Calculated properties

| crystal | case | theory | remark | result |
|---|---|---|---|---|
| Si-Si bond-breaking attack of OH⁻(aq) on the SiH2(SiH3)-SiH3 cluster model of silicon | 1 extra explicit H2O, etchant concentration 1 mol/L, stepwise via adduct | PBE0-D3(BJ)/SMD//B3LYP-D4 | this method missed its lab check; the vibrations don't confirm a saddle; with so few waters the separated reactants lie too high, so the etchant seems too reactive | ΔG‡(TS1) vs. separated reactants (Si–O formation, 25 °C) 37.2 kJ/mol |
| aqueous Si–N bond breaking in Si(NHSiH3)(NH2)2–NHSiH3 (model cluster for silicon nitride) by the HO2⁻ ion without breaking its O–O bond | associative attack at 1 molar etchant, with 3 more water molecules included explicitly | ωB97M-V/SMD//B3LYP-D4 | this method missed its lab check; in ωB97M-V/SMD it lies below a neighboring minimum, so is no barrier from that side | ΔG‡(TS1) vs. separated reactants (Si–O formation, 25 °C) 38.9 kJ/mol |
| Ge–Si bond oxidation reaction between Ge(OH)3-SiH3 (cluster representation of SiGe) and the aqueous H2O2/HCl system | 3 extra explicit H2O, preassociated etchant at 1 mol/L, multistep oxidation | r²SCAN-D4/SMD//B3LYP-D4 | this method missed its lab check; no saddle was found, so a constrained structure stands in for it | Gibbs energy of the first transition state relative to the separated reactants (Si-O forms, Ge-Si breaks and H transfer, 25 °C) 31.6 kJ/mol; G_rel of the 3rd TS (Si-O bond-breaking step, T = 25 °C, zero at isolated reactants) 20.1 kJ/mol |
| the aqueous cleavage of the Si-Sb bond of SiF3-SbH2 (a cluster model of antimony-doped silicon) by OH⁻ | 3 further explicit waters, etchant at 1 mol/L, associative path | DLPNO-CCSD(T)/CBS//B3LYP-D4 plus ωB97M-V/SMD solvation | this method missed its lab check; no saddle was found, so a constrained structure stands in for it | ΔG‡(TS1) vs. separated reactants (Si–O formation + H transfer, 25 °C) 38.3 kJ/mol |
| aqueous-phase scission of the germanium–oxygen bond in Ge(SiH3)3-OH (a molecular model for SiGe) by the F⁻ ion | associative attack at 1 molar etchant, with 3 more water molecules included explicitly | LC-ωPBE-D3(BJ)/SMD//B3LYP-D4 | this method missed its lab check; no saddle was found, so a constrained structure stands in for it | ΔG‡(TS1) vs. separated reactants (Ge–F formation, 25 °C) 67.0 kJ/mol |
| the aqueous cleavage of the Si-O bond of SiH(CH3)2-OSiH3 (a cluster model of a silylated oxide or low-k film) by acid hydrolysis with H3O⁺ | 3 further explicit waters, etchant at 1 mol/L, associative path | ωB97M-V/SMD//B3LYP-D4 | this method missed its lab check; in ωB97M-V/SMD it lies below a neighboring minimum, so is no barrier from that side; probably too high, as the hydronium must stay beside the bond | G(TS1) − ΣG(isolated reactants) at 25 °C (Si–O bond formation and 2 H transfers) 81.9 kJ/mol; Gibbs free energy of TS2 (Si–O bond cleavage) relative to the separated reactants at 25 °C 67.9 kJ/mol |
| Si–C bond-breaking reaction of SiF3-CH2SiH3 (a cluster modeling SiC or SiCO) with NH2O⁻ in water | associative attack at 1 molar etchant, with 3 more water molecules included explicitly | ωB97M-V/SMD//B3LYP-D4 | this method missed its lab check; no saddle was found, so a constrained structure stands in for it | G(TS1) − ΣG(isolated reactants) at 25 °C (Si–O bond formation and 2 H transfers) 40.2 kJ/mol |
| SiON wet-etch step in which H2PO4⁻ cleaves the Si-N bond of the model cluster Si(OSiH3)2(NH2)-NHSiH3 in water | associative attack at 1 molar etchant, with 3 more water molecules included explicitly | r²SCAN-D4/SMD//B3LYP-D4 | this method missed its lab check; no saddle was found, so a constrained structure stands in for it | ΔG‡(TS1) vs. separated reactants (Si–O formation, 25 °C) 34.1 kJ/mol |
| the aqueous cleavage of the In-O bond of In(OH)F(H2O)-OIn(OH)2(H2O) (a cluster model of In2O3) by HF2⁻ | 3 further explicit waters, etchant at 1 mol/L, a path on which the metal first binds the new group | PBE0-D3(BJ)/SMD//B3LYP-D4 | this method missed its lab check; includes the metal's uptake of water; the metal may hold too few waters; forms with a further bridge, which can be much lower, were left out | ΔG‡(TS1) vs. separated reactants (In–F formation, 25 °C) -25.4 kJ/mol; ΔG(INT1) at 25 °C relative to separated reactants (scissile bond intact, incoming non-water ligand coordinated to the metal) -70.6 kJ/mol; ΔG(separated reactants → transition state 2) for forming the In–F bond at 25 °C -25.7 kJ/mol; second-intermediate free energy referenced to the free reactants (bond not yet broken, entering group other than water bonded to the metal, 25 °C) -65.9 kJ/mol; G_rel of the 3rd TS (In-O bond-breaking step, T = 25 °C, zero at isolated reactants) -28.6 kJ/mol |
| Si–O bond cleavage in Si(OH)2F-OSi(OH)3 (a cluster model of SiO2) by H3PO4 in aqueous solution | 1 extra explicit H2O, etchant concentration 1 mol/L, stepwise via adduct | ωB97M-V/SMD//B3LYP-D4 | this method missed its lab check; in ωB97M-V/SMD it lies below a neighboring minimum, so is no barrier from that side | ΔG‡(TS1) vs. separated reactants (Si–O formation, 25 °C) 16.8 kJ/mol |